Simulation summary

Nb-doped 2H-WSe₂ (P63/mmc) with 4.17% of W sites substituted (6.7×10²⁰ cm⁻³), bulk layered compound, periodic impurities in the neutral charge state, lattice vectors from r2SCAN+rVV10 before doping, SOC off | r²SCAN on r²SCAN+rVV10 geometries (remark: not checked against measurements) | v_doped/v_undoped (band velocity at the Fermi surface, supercell folding corrected): 0.96 | band-unfolding weight on the Fermi surface: 86 % | niobium admixture in the band at the Fermi energy: 6.7 % | projection of the pristine host band onto the atom the dopant replaces, at the Fermi surface: 3.1 %
F-43m SiGe host with indium incorporated at 3.7% of the germanium lattice positions (8.7×10²⁰ cm⁻³), ordered alloy, periodically repeated neutral dopants, lattice constants fixed at the undoped r2SCAN values, no SOC | TASK on r²SCAN geometries (remark: not checked against measurements) | v_doped/v_undoped (band velocity at the Fermi surface, supercell folding corrected): 0.98 | band-unfolding weight on the Fermi surface: 79 % | indium admixture in the band at the Fermi energy: 9.5 % | projection of the pristine host band onto the atom the dopant replaces, at the Fermi surface: 2.2 %
GaAs (F-43m) with Sn on 3.7% of the Ga sites (8.1×10²⁰ cm⁻³), periodic array of neutral dopants, at the undoped r2SCAN lattice, no spin-orbit coupling | TASK on r²SCAN geometries (remark: not checked against measurements; the mass is rough, as the band is strongly mixed) | v_doped/v_undoped (band velocity at the Fermi surface, supercell folding corrected): 0.94
In-substituted Si₃Ge (P-4m2, 0.694% of Si atoms replaced, dopant density 2.5×10²⁰ cm⁻³), ordered alloy, periodic array of neutral dopants, site beside 2 Si and 2 Ge, at the undoped r2SCAN lattice, site symmetry mm2, no spin-orbit coupling | r²SCAN (remark: not checked against measurements; another form is close in energy, and other methods may prefer it) | v_doped/v_undoped (band velocity at the Fermi surface, supercell folding corrected): 0.94 | band-unfolding weight on the Fermi surface: 83 % | indium admixture in the band at the Fermi energy: 4.1 % | projection of the pristine host band onto the atom the dopant replaces, at the Fermi surface: 0.5 %
F-43m SiGe host with indium incorporated at 0.926% of the germanium lattice positions (2.2×10²⁰ cm⁻³), ordered alloy, periodically repeated neutral dopants, lattice constants fixed at the undoped r2SCAN values, no SOC | LAK on r²SCAN geometries (remark: not checked against measurements) | v_doped/v_undoped (band velocity at the Fermi surface, supercell folding corrected): 0.95 | band-unfolding weight on the Fermi surface: 82 % | indium admixture in the band at the Fermi energy: 4.1 % | projection of the pristine host band onto the atom the dopant replaces, at the Fermi surface: 0.5 %
1.3×10²¹ cm⁻³ Sn-doped SiC (polytype 4H, P63mc, C-site dopant fraction 2.78%), ordered array of neutral impurities on hexagonal (h) sites, 4 nearest-neighbor Si, pure host's r2SCAN lattice, local symmetry 3m, spin-orbit coupling neglected | TASK on r²SCAN geometries (remark: not checked against measurements; another form is close in energy, and other methods may prefer it) | relative conduction band velocity at EF assuming one electron per dopant (doped over undoped, with the dopant-array band-folding correction): 0.98 | spectral weight of the unfolded conduction band at the hypothetical EF for n = N_dopant: 80 % | projection of the conduction band onto Sn atoms at the Fermi energy for one electron per dopant atom: 4.6 % | wavefunction weight of the undoped conduction band on the replaced atom, at the nominal Fermi level for one electron per impurity atom: 0.7 %
Ga-substituted Si₃Ge (P-4m2, 2.08% of Si atoms replaced, dopant density 7.5×10²⁰ cm⁻³), ordered alloy, periodic array of neutral dopants, site beside 2 Si and 2 Ge, at the undoped r2SCAN lattice, site symmetry mm2, no spin-orbit coupling | LAK on r²SCAN geometries (remark: not checked against measurements; another form is close in energy, and other methods may prefer it) | v_doped/v_undoped (band velocity at the Fermi surface, supercell folding corrected): 0.99 | band-unfolding weight on the Fermi surface: 89 % | gallium admixture in the band at the Fermi energy: 5.7 % | projection of the pristine host band onto the atom the dopant replaces, at the Fermi surface: 1.4 %
P63mc ZnO containing 1.2×10²¹ cm⁻³ of Ca_Zn substitutional defects (2.78% of Zn sites), regularly spaced neutral dopants, constrained to the pristine r2SCAN cell, no SO coupling | HSE06 on r²SCAN geometries (remark: not checked against measurements) | relative conduction band velocity at EF assuming one electron per dopant (doped over undoped, with the dopant-array band-folding correction): 1 | spectral weight of the unfolded conduction band at the hypothetical EF for n = N_dopant: 97 % | projection of the conduction band onto Ca atoms at the Fermi energy for one electron per dopant atom: 0.4 % | wavefunction weight of the undoped conduction band on the replaced atom, at the nominal Fermi level for one electron per impurity atom: 1.3 %
InAs (F-43m) with Ga on 6.25% of the In sites (1.1×10²¹ cm⁻³), periodic array of neutral dopants, at the undoped r2SCAN+rVV10 lattice, no spin-orbit coupling | HSE06 on r²SCAN geometries (remark: not checked against measurements) | relative conduction band velocity at EF assuming one electron per dopant (doped over undoped, with the dopant-array band-folding correction): 1 | spectral weight of the unfolded conduction band at the hypothetical EF for n = N_dopant: 98 % | projection of the conduction band onto Ga atoms at the Fermi energy for one electron per dopant atom: 4.1 % | wavefunction weight of the undoped conduction band on the replaced atom, at the nominal Fermi level for one electron per impurity atom: 3.3 %
Si3Ge (P-4m2) with P on 2.08% of the Si sites (7.5×10²⁰ cm⁻³), ordered alloy, periodic array of neutral dopants, site beside 4 Si, at the undoped r2SCAN lattice, site symmetry -42m, no spin-orbit coupling | HSE06 on r²SCAN geometries (remark: not checked against measurements; another form is close in energy, and other methods may prefer it) | v_doped/v_undoped (band velocity at the Fermi surface, supercell folding corrected): 0.99 | band-unfolding weight on the Fermi surface: 96 % | phosphorus admixture in the band at the Fermi energy: 4.3 % | projection of the pristine host band onto the atom the dopant replaces, at the Fermi surface: 1.5 %
R3m-phase InGaZnO₄ doped on the Ga site at Y/(Y + Ga) = 25 at.% (3.1×10²¹ Y atoms/cm³), crystalline, Ga and Zn in distinct layers, ordered neutral dopants, lattice constants fixed at pristine r2SCAN values, SOC neglected | HSE06 on r²SCAN geometries (remark: not checked against measurements) | relative conduction band velocity at EF assuming one electron per dopant (doped over undoped, with the dopant-array band-folding correction): 1.05 | spectral weight of the unfolded conduction band at the hypothetical EF for n = N_dopant: 86 % | projection of the conduction band onto Y atoms at the Fermi energy for one electron per dopant atom: 3.0 % | wavefunction weight of the undoped conduction band on the replaced atom, at the nominal Fermi level for one electron per impurity atom: 4.3 %
3C-SiC (F-43m) containing 1.5×10²¹ cm⁻³ of substitutional P_C (3.12% of the C sublattice), regularly spaced neutral dopants, constrained to the pristine r2SCAN cell, no SO coupling | LAK on r²SCAN geometries (remark: not checked against measurements) | v_doped/v_undoped (band velocity at the Fermi surface, supercell folding corrected): 1.01 | band-unfolding weight on the Fermi surface: 90 % | phosphorus admixture in the band at the Fermi energy: 3.4 % | projection of the pristine host band onto the atom the dopant replaces, at the Fermi surface: 0.8 %
InAs (F-43m) with Mg on 3.7% of the In sites (6.6×10²⁰ cm⁻³), periodic array of neutral dopants, at the undoped r2SCAN+rVV10 lattice, no spin-orbit coupling | HSE06 on r²SCAN geometries (remark: not checked against measurements) | v_doped/v_undoped (band velocity at the Fermi surface, supercell folding corrected): 0.98 | band-unfolding weight on the Fermi surface: 99 % | magnesium admixture in the band at the Fermi energy: 0.4 % | projection of the pristine host band onto the atom the dopant replaces, at the Fermi surface: 1.0 %
3.0×10²¹ cm⁻³ Al-doped SiC (polytype 4H, P63mc, Si-site dopant fraction 6.25%), ordered array of neutral impurities on hexagonal (h) sites, 4 nearest-neighbor C, pure host's r2SCAN lattice, local symmetry 3m, spin-orbit coupling neglected | LAK on r²SCAN geometries (remark: not checked against measurements; another form is close in energy, and other methods may prefer it; the mass is rough, as the band is strongly mixed) | v_doped/v_undoped (band velocity at the Fermi surface, supercell folding corrected): 0.81
ZnO (space group P6_3mc) doped with 8.8×10²⁰ cm⁻³ of F replacing 2.08% of the O atoms, regularly spaced neutral dopants, constrained to the pristine r2SCAN cell, no SO coupling | r²SCAN (remark: not checked against measurements) | v_doped/v_undoped (band velocity at the Fermi surface, supercell folding corrected): 0.99 | band-unfolding weight on the Fermi surface: 99 % | fluorine admixture in the band at the Fermi energy: 0.6 % | projection of the pristine host band onto the atom the dopant replaces, at the Fermi surface: 1.2 %
R3m-phase InGaZnO₄ doped on the Zn site at Nb/(Nb + Zn) = 25 at.% (3.1×10²¹ Nb atoms/cm³), crystalline, Ga and Zn in distinct layers, ordered neutral dopants, lattice constants fixed at pristine r2SCAN values, SOC neglected | TASK on r²SCAN geometries (remark: not checked against measurements) | v_doped/v_undoped (band velocity at the Fermi surface, supercell folding corrected): 1 | band-unfolding weight on the Fermi surface: 95 % | niobium admixture in the band at the Fermi energy: 1.9 % | projection of the pristine host band onto the atom the dopant replaces, at the Fermi surface: 1.9 %
Al-substituted Si₃Ge (P-4m2, 3.12% of Ge atoms replaced, dopant density 3.8×10²⁰ cm⁻³), ordered alloy, periodically repeated neutral dopants, lattice constants fixed at the undoped r2SCAN values, no SOC | LAK on r²SCAN geometries (remark: not checked against measurements) | v_doped/v_undoped (band velocity at the Fermi surface, supercell folding corrected): 0.96 | band-unfolding weight on the Fermi surface: 90 % | aluminum admixture in the band at the Fermi energy: 2.6 % | projection of the pristine host band onto the atom the dopant replaces, at the Fermi surface: 1.1 %
InAs (F-43m) at 6.25% Sc occupancy of the In site (1.1×10²¹ Sc atoms per cm³), periodically arranged neutral impurities, cell dimensions from r2SCAN+rVV10 for the undoped crystal, no spin-orbit interaction | HSE06 on r²SCAN geometries (remark: not checked against measurements) | relative conduction band velocity at EF assuming one electron per dopant (doped over undoped, with the dopant-array band-folding correction): 0.95 | spectral weight of the unfolded conduction band at the hypothetical EF for n = N_dopant: 75 % | projection of the conduction band onto Sc atoms at the Fermi energy for one electron per dopant atom: 11 % | wavefunction weight of the undoped conduction band on the replaced atom, at the nominal Fermi level for one electron per impurity atom: 3.3 %
P-substituted 2H-MoS₂ (P63/mmc, 6.25% of the S sublattice, 2.3×10²¹ dopants/cm³), bulk layered compound, periodic impurities in the neutral charge state, lattice vectors from r2SCAN+rVV10 before doping, SOC off | HSE06 on r²SCAN+rVV10 geometries (remark: not checked against measurements) | v_doped/v_undoped (band velocity at the Fermi surface, supercell folding corrected): 1.03 | band-unfolding weight on the Fermi surface: 73 % | phosphorus admixture in the band at the Fermi energy: 4.8 % | projection of the pristine host band onto the atom the dopant replaces, at the Fermi surface: 1.9 %
InAs (F-43m) with Se on 6.25% of the As sites (1.1×10²¹ cm⁻³), periodic array of neutral dopants, at the undoped r2SCAN+rVV10 lattice, no spin-orbit coupling | HSE06 on r²SCAN geometries (remark: not checked against measurements) | v_doped/v_undoped (band velocity at the Fermi surface, supercell folding corrected): 1 | band-unfolding weight on the Fermi surface: 95 % | selenium admixture in the band at the Fermi energy: 4.1 % | projection of the pristine host band onto the atom the dopant replaces, at the Fermi surface: 3.0 %
F-43m SiGe host with tin incorporated at 1.56% of the germanium lattice positions (3.7×10²⁰ cm⁻³), ordered alloy, periodically repeated neutral dopants, lattice constants fixed at the undoped r2SCAN values, no SOC | r²SCAN (remark: not checked against measurements) | relative conduction band velocity at EF assuming one electron per dopant (doped over undoped, with the dopant-array band-folding correction): 1 | spectral weight of the unfolded conduction band at the hypothetical EF for n = N_dopant: 99 % | projection of the conduction band onto Sn atoms at the Fermi energy for one electron per dopant atom: 0.8 % | wavefunction weight of the undoped conduction band on the replaced atom, at the nominal Fermi level for one electron per impurity atom: 0.8 %
niobium-doped SnO₂ (space group P42/mnm) with 6.25% of the tin substituted (1.7×10²¹ dopant atoms/cm³), regularly spaced neutral dopants, constrained to the pristine r2SCAN cell, no SO coupling | HSE06 on r²SCAN geometries (remark: not checked against measurements) | relative conduction band velocity at EF assuming one electron per dopant (doped over undoped, with the dopant-array band-folding correction): 0.98 | spectral weight of the unfolded conduction band at the hypothetical EF for n = N_dopant: 93 % | projection of the conduction band onto Nb atoms at the Fermi energy for one electron per dopant atom: 0.9 % | wavefunction weight of the undoped conduction band on the replaced atom, at the nominal Fermi level for one electron per impurity atom: 3.3 %
SiGe (F-43m) with C on 0.926% of the Si sites (2.2×10²⁰ cm⁻³), ordered alloy, periodic array of neutral dopants, at the undoped r2SCAN lattice, no spin-orbit coupling | TASK on r²SCAN geometries (remark: not checked against measurements) | relative conduction band velocity at EF assuming one electron per dopant (doped over undoped, with the dopant-array band-folding correction): 0.97 | spectral weight of the unfolded conduction band at the hypothetical EF for n = N_dopant: 92 % | projection of the conduction band onto C atoms at the Fermi energy for one electron per dopant atom: 2.3 % | wavefunction weight of the undoped conduction band on the replaced atom, at the nominal Fermi level for one electron per impurity atom: 0.4 %
R3m-structured InGaZnO₄ with 4.9×10²⁰ Al atoms per cubic centimeter in place of 4% of its In atoms, crystalline, Ga and Zn in distinct layers, ordered neutral dopants, lattice constants fixed at pristine r2SCAN values, SOC neglected | LAK on r²SCAN geometries (remark: not checked against measurements) | relative conduction band velocity at EF assuming one electron per dopant (doped over undoped, with the dopant-array band-folding correction): 1 | spectral weight of the unfolded conduction band at the hypothetical EF for n = N_dopant: 99 % | projection of the conduction band onto Al atoms at the Fermi energy for one electron per dopant atom: 0.3 % | wavefunction weight of the undoped conduction band on the replaced atom, at the nominal Fermi level for one electron per impurity atom: 1.1 %